Simulation summary

[LAK on r2SCAN geometries] amorphous InGaZnO4 generated with a cooling rate of 270 K/ps, O atom (bonded to 2 In, 1 Ga and 1 Zn; 3.52 Å from the defect) at an O vacancy (charge 0; the missing O was bonded to 3 In and 1 Ga; nearest metals In at 1.5 Å, In at 2.1 Å, In at 2.4 Å, Ga at 2.8 Å and In at 3.7 Å) (remark: such values missed their lab check; a learned potential made the glass): ¹⁷O QCC (C_Q) = 4.50 MHz